α-silicon nitride (space group P31c), O_{N} defect (site 3 of 4), 1/16 substitution | DFT (PBE) | a: 7.836 Å | c: 5.714 Å | average distance from the dopant site to its 3 nearest neighbors: 1.921 Å | change in average atomic volume: 1.405 %
Hf3Zr2Se10 (space group P-3m1), Te_{Se} defect (site 1 of 5), 1/30 substitution | r2SCAN+D3(BJ) | a: 3.772 Å | c: 31.12 Å | average distance from the dopant site to its 3 nearest neighbors: 2.873 Å | change in average atomic volume: 0.900 %